Benchmark for LuCo4Ge2 (P42/mnm)

Lattice constant c. Calculations give 3.686 Å with GGA-PBE. Experiment gives 3.735 Å (ZrFe4Si2 type).

Lattice constant a. Calculations give 7.195 Å with GGA-PBE. Experiment gives 7.199 Å (ZrFe4Si2 type).